Computed values

According to LAK on r2SCAN geometries, Sb-doped CdTe (F-43m, 4.5×10²⁰ cm⁻³, 3.12% of Te sites substituted) (neutral dopants in a periodic supercell, lattice constants fixed at the undoped r2SCAN+rVV10 values, without SOC) (remark: not checked against measurements) has a band-unfolding weight on the Fermi surface of 64 %, a Sb character of the band at the Fermi surface of 19 % and a replaced-atom character of the undoped band at the Fermi surface of 2.6 %. At the TASK on r2SCAN geometries level, InSb (F-43m) with S on 6.25% of the Sb sites (9.0×10²⁰ cm⁻³) (periodic array of neutral dopants, at the undoped r2SCAN+rVV10 lattice, no spin-orbit coupling) (remark: not checked against measurements) shows a band-unfolding weight on the Fermi surface of 68 %, a S character of the band at the Fermi surface of 5.7 % and a replaced-atom character of the undoped band at the Fermi surface of 3.3 %. According to LAK on r2SCAN+rVV10 geometries, 2H-phase MoS<sub>2</sub> (P63/mmc) with 1.56% N-for-S substitution (dopant concentration 5.8×10²⁰ cm⁻³) (neutral dopants periodically arranged in the layered bulk, cell fixed to the undoped r2SCAN+rVV10 one, spin-orbit interaction omitted) (remark: not checked against measurements) has a band-unfolding weight on the Fermi surface of 51 %, a N character of the band at the Fermi surface of 9.7 % and a replaced-atom character of the undoped band at the Fermi surface of 0.5 %. According to LAK on r2SCAN geometries, ZnSe (F-43m) at 6.25% As occupancy of the Se site (1.4×10²¹ As atoms per cm³) (neutral dopants on a regular lattice, r2SCAN cell of the dopant-free crystal, SOC off) (remark: not checked against measurements) has a band-unfolding weight on the Fermi surface of 58 %, an As character of the band at the Fermi surface of 20 % and a replaced-atom character of the undoped band at the Fermi surface of 4.8 %.